Calculated properties

BaAgF5 in P-1, neutral F vacancy (site 3 of 5), 28-atom cell, from the pure elements
functional: r2SCAN+D3(BJ)
remark: doubtful: a label or description may not fit the structure that was computed
formation energy: 1.87 eV

Yb₅Au₃ in I4/mcm, tetragonal, neutral gold antisite on the ytterbium site (AuYb) (4-fold site), 32-atom simulation cell
functional: HSE
remark: doubtful
mean density of states in a window of roughly ±0.4 eV centred on E_F: 0.457 states/eV per atom

Ti3Mo2Zn in P4/mmm, (101) surface, 12.0 Å film
functional: AM05
WF: 2.93 eV

Cs₂HfCl₄Br₂(100) surface in C2/m, monoclinic, 12.7 Å thin film
functional: GGA-PBEsol
E_vac − E_VBM: 6.10 eV

Hf₂TaS₃Se₃, two-dimensional crystal
functional: GGA-PBEsol
a: 6.145 angstrom
out-of-plane distance between the outermost atoms: 3.092 angstrom

PdGeS in Pca2₁, orthorhombic, neutral sulfur antisite on the palladium site (SPd), 24-atom supercell, referenced to the pure elements
functional: AM05
remark: doubtful: it includes the strain energy of another functional's geometry
formation energy: 1.23 eV

Na₂AgCl₃ in Fmmm, orthorhombic
functional: r²SCAN
volume per atom: 21.8 Å3/atom

Sc₄Au₃Sn(101̄0) surface in R3̄m, rhombohedral, 4.2 Å thin film
functional: HSE
remark: doubtful: it includes the strain energy of another functional's geometry
E_surf: 1.30 J/m^2